First-principles data

Calculations on Au4Sn2Sb [P21/m] with r2SCAN meta-GGA yield a mean net atomic charge of Au from Bader analysis of -0.46 e, a mean net atomic charge of Sn from Bader analysis of 0.74 e and a mean net atomic charge of Sb from Bader analysis of 0.35 e.

Calculations on Zr4SnN2S [P-6m2, No. 187] with r2SCAN meta-GGA yield a mean net atomic charge of Zr from Bader analysis of 1.62 e, a mean net atomic charge of Sn from Bader analysis of -1.05 e, a mean net atomic charge of N from Bader analysis of -2.00 e and a mean net atomic charge of S from Bader analysis of -1.46 e.

Calculations on C9H5ClFNO2S [P2_1/c, No. 14] with r2SCAN+rVV10 yield a mean net atomic charge of F from Bader analysis of -0.68 e.

Calculations on Mg8Zn3Ga2 [Cmmm, No. 65] with r2SCAN meta-GGA yield a mean net atomic charge of Mg from Bader analysis of 1.45 e, a mean net atomic charge of Zn from Bader analysis of -1.88 e and a mean net atomic charge of Ga from Bader analysis of -2.96 e.

With r2SCAN meta-GGA, we obtain for Ca3NTe [Pm-3m, No. 221] a mean net atomic charge of Ca from Bader analysis of 1.33 e, a mean net atomic charge of N from Bader analysis of -2.06 e and a mean net atomic charge of Te from Bader analysis of -1.93 e.

Calculations on RaHfSe3 [C2/m] with r2SCAN+rVV10 yield a mean net atomic charge of Ra from Bader analysis of 1.56 e, a mean net atomic charge of Hf from Bader analysis of 2.05 e and a mean net atomic charge of Se from Bader analysis of -1.21 e.

Calculations on C8H6O6Pb [P-1] with r2SCAN+rVV10 yield a mean net atomic charge of Pb from Bader analysis of 1.51 e, a mean net atomic charge of H from Bader analysis of 0.37 e, a mean net atomic charge of C from Bader analysis of 0.48 e and a mean net atomic charge of O from Bader analysis of -1.26 e.

Calculations on BaNi2P4 [Immm, No. 71] with r2SCAN meta-GGA yield a mean net atomic charge of Ba from Bader analysis of 1.38 e, a mean net atomic charge of Ni from Bader analysis of 0.03 e and a mean net atomic charge of P from Bader analysis of -0.36 e.